With r²SCAN on r²SCAN+rVV10 geometries, we obtain for intact adsorbed HCHO on clean Rh(111) (coverage = 1.01/nm2) a work function with the adsorbate of 4.98 eV.

Calculations on reacted butanal (turned into C4H9O (with H from the slab, on Ru)) on ruthenium (0001) bearing a complete H adlayer in the fcc positions (coverage = 0.99/nm2) with r²SCAN on r²SCAN+rVV10 geometries (remark: other products may be lower) yield a work function with the adsorbate of 4.35 eV.

With r²SCAN on r²SCAN+rVV10 geometries, we obtain for the adsorbed product of the step SiMe3(NMe2) → SiMe3* + NMe2* on clean Al(111) (coverage = 0.91/nm2) (remark: the product may have lower forms) a work function with the adsorbate of 3.86 eV.

Calculations on reacted HF (split into F (on Ir) and H (on O)) on Ir(111) with one fcc-bound O atom per four top-layer Ir atoms (2×2 periodicity) (coverage = 0.98/nm2) with r²SCAN on r²SCAN+rVV10 geometries (remark: other products may be lower) yield a work function with the adsorbate of 5.95 eV.